Simulation summary

## WSe2 (P-6m2)
r²SCAN+rVV10 results
exfoliation energy: 20.3 meV/Å²
exfoliation energy: 64 meV/atom
exfoliation energy from a better stacking: 22.9 meV/Å²
layer ionisation energy: 5.35 eV

## ZrNBr (R-3m)
r²SCAN+rVV10 results
exfoliation energy: 16.5 meV/Å²
exfoliation energy: 31 meV/atom
layer ionisation energy: 6.59 eV
layer electron affinity: 4.65 eV

## PuSnBr6 (C2/m)
r²SCAN+rVV10 results
exfoliation energy: 12.2 meV/Å²
exfoliation energy: 73 meV/atom
layer ionisation energy: 6.49 eV
layer electron affinity: 6.34 eV

## C (R-3m)
r²SCAN+rVV10 results
exfoliation energy: 22.4 meV/Å²
exfoliation energy: 59 meV/atom
layer work function: 4.26 eV
layer thickness between outermost nuclei: 0 Å
layer strain when freed: 0.0 %

## CdCl2 (R-3m)
r²SCAN+rVV10 results
exfoliation energy: 12.2 meV/Å²
exfoliation energy: 52 meV/atom
layer ionisation energy: 8.35 eV
layer electron affinity: 3.67 eV
layer thickness between outermost nuclei: 2.89 Å

## AsSeS (C2/m)
r²SCAN+rVV10 results
exfoliation energy: 26.4 meV/Å²
exfoliation energy: 113 meV/atom
layer ionisation energy: 4.88 eV
layer electron affinity: 3.68 eV

## BaIrGe (P4/nmm)
r²SCAN+rVV10 results
exfoliation energy: 38.6 meV/Å²
exfoliation energy: 113 meV/atom
layer states at Fermi level: 0.69 per eV per atom
layer work function: 2.70 eV
layer net moment: 0.51 μB per formula unit

## SnTaSe4 (C2/m)
r²SCAN+rVV10 results
exfoliation energy: 19.3 meV/Å²
exfoliation energy: 80 meV/atom
layer states at Fermi level: 0.52 per eV per atom
layer work function: 5.36 eV
layer thickness between outermost nuclei: 3.09 Å

## CaAu2F12 (C2)
r²SCAN+rVV10 results
exfoliation energy: 13.0 meV/Å²
exfoliation energy: 19 meV/atom
layer ionisation energy: 10.64 eV
layer electron affinity: 7.90 eV

## Co2TaS3 (P21/m)
r²SCAN+rVV10 results
exfoliation energy: 22.9 meV/Å²
exfoliation energy: 70 meV/atom
layer work function: 4.84 eV
layer thickness between outermost nuclei: 3.32 Å
layer spacing in the crystal: 5.76 Å

## Au(O2)F (C2221)
r²SCAN+rVV10 results
exfoliation energy: 20.7 meV/Å²
exfoliation energy: 73 meV/atom
layer ionisation energy: 7.13 eV

## Cr2VTe6 (C2/m)
r²SCAN+rVV10 results
exfoliation energy: 24.1 meV/Å²
exfoliation energy: 100 meV/atom
layer states at Fermi level: 0.30 per eV per atom
layer work function: 5.32 eV
layer net moment: 6.35 μB per formula unit

## C7H7ClCuN (P21/c)
r²SCAN+rVV10 results
exfoliation energy: 14.2 meV/Å²
exfoliation energy: 31 meV/atom
layer ionisation energy: 5.08 eV
layer electron affinity: 2.87 eV

## EuSb2F12 (C2)
r²SCAN+rVV10 results
exfoliation energy: 13.6 meV/Å²
exfoliation energy: 21 meV/atom
layer ionisation energy: 5.38 eV

## Pt2RhTe6 (P-31m)
r²SCAN+rVV10 results
exfoliation energy: 38.1 meV/Å²
exfoliation energy: 177 meV/atom
layer states at Fermi level: 0.27 per eV per atom
layer work function: 5.11 eV
layer thickness between outermost nuclei: 2.91 Å

## SbOF (Pnma)
r²SCAN+rVV10 results
exfoliation energy: 24.4 meV/Å²
exfoliation energy: 58 meV/atom
layer ionisation energy: 6.91 eV

## PtIrTe4 (P2/m)
r²SCAN+rVV10 results
exfoliation energy: 43.4 meV/Å²
exfoliation energy: 201 meV/atom
layer states at Fermi level: 0.59 per eV per atom
layer work function: 5.11 eV
layer thickness between outermost nuclei: 2.93 Å

## YInI4 (C2/m)
r²SCAN+rVV10 results
exfoliation energy: 10.8 meV/Å²
exfoliation energy: 67 meV/atom
layer ionisation energy: 5.44 eV

## Au2SeS (Cm)
r²SCAN+rVV10 results
exfoliation energy: 26.4 meV/Å²
exfoliation energy: 148 meV/atom
layer step in vacuum level: 0.42 eV

## BiSiTe3 (P-31m)
r²SCAN+rVV10 results
exfoliation energy: 15.7 meV/Å²
exfoliation energy: 72 meV/atom
exfoliation energy from a better stacking: 16.0 meV/Å²

## PS2 (C2)
r²SCAN+rVV10 results
exfoliation energy: 15.2 meV/Å²
exfoliation energy: 73 meV/atom
layer ionisation energy: 6.02 eV
layer electron affinity: 3.53 eV

## VOF3 (Pc)
r²SCAN+rVV10 results
exfoliation energy: 16.2 meV/Å²
exfoliation energy: 44 meV/atom
layer step in vacuum level: 0.16 eV
layer thickness between outermost nuclei: 3.07 Å

## NpO2(SeO3) (P21/m)
r²SCAN+rVV10 results
exfoliation energy: 25.7 meV/Å²
exfoliation energy: 71 meV/atom
layer ionisation energy: 6.67 eV

## PbC12N4H10Br2 (P-1)
r²SCAN+rVV10 results
exfoliation energy: 12.8 meV/Å²
exfoliation energy: 29 meV/atom
layer ionisation energy: 5.20 eV